Calculated properties

According to PET-OMat-S (machine-learned potential), a silver atom occupying a palladium lattice site in PtPdNi3 (space group C2/m) (site fraction 1/6) has a ΔE_sub of 0.47 eV. At the SevenNet-0 (machine-learned potential) level, a germanium atom occupying a phosphorus lattice site in Mg2Si2PAs3 (space group C2) (site fraction 1/4) shows a ΔE_sub of 1.32 eV. At the GGA-PBEsol level, an aluminum atom occupying a tin lattice site in AuInSn (space group P4_2/mmc) (site fraction 1/8) (remark: doubtful) shows a ΔE_sub of -0.10 eV. According to PET-OMat-S (machine-learned potential), a germanium atom occupying an antimony lattice site in Ba2HgSbBi (space group Cmc2_1) (site fraction 1/6) has a ΔE_sub of 1.21 eV. According to GGA-PBEsol, a bismuth atom occupying a silicon lattice site in B20 FeSi (site fraction 1/16) (remark: doubtful) has a ΔE_sub of 4.72 eV. At the r²SCAN level, Sc substituting for Zr in ZrPdSi (space group Pnma) (1 in 8) shows a ΔE_sub of 0.14 eV. According to SevenNet-0 (machine-learned potential), a barium atom occupying a strontium lattice site in SrRuIr2Ga4 (space group R-3m) (site fraction 1/4) has a ΔE_sub of 0.31 eV. At the SOGGA level, Si substituting for As (5-fold site) in HfZrTiPdNi3As4 (space group P1) (1 in 12) (remark: doubtful: it includes the strain energy of another functional's geometry) shows a ΔE_sub of 0.41 eV. According to HSE, Ag substituting for Pd in Sc4PdNi3 (space group R-3m) (1 in 4) has a ΔE_sub of 1.71 eV. At the HSE level, a zinc atom occupying a gallium lattice site in Ca2Cu3Ga2 (space group C2/m) (site fraction 1/8) (remark: doubtful: it includes the strain energy of another functional's geometry) shows a ΔE_sub of 0.49 eV. At the r²SCAN level, a phosphorus atom occupying a nitrogen lattice site in Ga4NAs2Sb (space group I-4) (site fraction 1/4) shows a ΔE_sub of -0.59 eV. According to HSE, O substituting for N (site 1 of 7) in ZrTi5NbN7 (space group Cm) (1 in 21) has a ΔE_sub of -1.69 eV. According to PET-OMat-S (machine-learned potential), a vanadium atom occupying a hafnium lattice site in LaHf2Pd9 (space group P4/mmm) (site fraction 1/4) has a ΔE_sub of 2.71 eV. At the r2SCAN+SOC level, a titanium atom occupying an indium lattice site (6-fold site) in brownmillerite Sr2In2O5 (site fraction 1/8) (remark: doubtful: it includes the strain energy of another functional's geometry) shows a ΔE_sub of -4.06 eV. According to r²SCAN, a lead atom occupying an iridium lattice site in Hf2ZrIrN (space group Cmcm) (site fraction 1/6) (remark: doubtful) has a ΔE_sub of 2.69 eV. According to HSE, Bi substituting for In (site 1 of 2) in bixbyite In2O3 (space group Ia-3) (1 in 16) (remark: doubtful: it includes the strain energy of another functional's geometry) has a ΔE_sub of 1.88 eV. According to r²SCAN, Te substituting for Br (site 2 of 5) in CsHf2Br9 (space group P2/c) (1 in 36) has a ΔE_sub of 2.70 eV. At the r2SCAN+rVV10 level, a cadmium atom occupying an indium lattice site (site 4 of 4) in In2BAs3 (space group P3m1) (site fraction 1/16) (remark: doubtful) shows a ΔE_sub of 0.59 eV. According to LDA, a gold atom occupying a lithium lattice site (4-fold site) in anticotunnite Li2O (site fraction 1/32) (remark: doubtful: it includes the strain energy of another functional's geometry) has a ΔE_sub of 4.46 eV. At the HSE level, Ge substituting for In (site 2 of 7) in In7P6As (space group R3m) (1 in 21) (remark: doubtful: it includes the strain energy of another functional's geometry) shows a ΔE_sub of 1.67 eV. At the r²SCAN level, a copper atom occupying a ruthenium lattice site in VRuCoSi3 (space group R3m) (site fraction 1/4) shows a ΔE_sub of 0.75 eV. At the rVV10 level, I substituting for S (site 2 of 6) in NbW3S6Te2 (space group P3m1) (1 in 18) shows a ΔE_sub of 1.14 eV. According to r2SCAN+rVV10, a vanadium atom occupying a molybdenum lattice site in Mo2CrMn3 (space group R-3m) (site fraction 1/8) (remark: doubtful: the cells may be in different spin or electronic states, so their differences needn't come from the stated change) has a ΔE_sub of -2.06 eV. According to r²SCAN, a tellurium atom occupying a germanium lattice site in scheelite ZrGeO4 (site fraction 1/4) (remark: doubtful) has a ΔE_sub of 4.27 eV. According to AM05, a tantalum atom occupying a niobium lattice site in η-Nb3Cr3C (site fraction 1/12) (remark: doubtful: it includes the strain energy of another functional's geometry) has a ΔE_sub of -0.25 eV. At the r²SCAN level, a hafnium atom occupying a gadolinium lattice site in M-type GdTaO4 (site fraction 1/4) shows a ΔE_sub of 2.22 eV. According to MACE-MPA-0 (machine-learned potential), Al substituting for Ga (next to 4 As) in In2GaAs2Sb (space group Pmm2) (1 in 4) has a ΔE_sub of -0.24 eV. According to r2SCAN+SOC, a tantalum atom occupying a niobium lattice site (next to 6 Mo, 6 Nb and 2 W) in Nb5W2Mo5 (space group C2/m) (site fraction 1/15) (remark: doubtful: it includes the strain energy of another functional's geometry) has a ΔE_sub of -0.11 eV. According to SevenNet-l3i5 (machine-learned potential), a gallium atom occupying a silicon lattice site (site 2 of 3) in MoNi2Si3 (space group R3m) (site fraction 1/12) has a ΔE_sub of 0.20 eV. At the BLYP level, a titanium atom occupying a zirconium lattice site in reidite (ZrSiO4) (space group I4_1/a) (site fraction 1/4) (remark: doubtful: it includes the strain energy of another functional's geometry) shows a ΔE_sub of 2.49 eV. At the PET-MAD-S 1.6 (machine-learned potential) level, a bismuth atom occupying a scandium lattice site (12-fold site) in Sc3AsTe (space group P2_1/m) (site fraction 1/18) shows a ΔE_sub of 0.56 eV. According to optB86b-vdW, a lead atom occupying a tantalum lattice site in 1T-TaS2 (site fraction 1/18) (remark: doubtful: it includes the strain energy of another functional's geometry) has a ΔE_sub of 3.80 eV.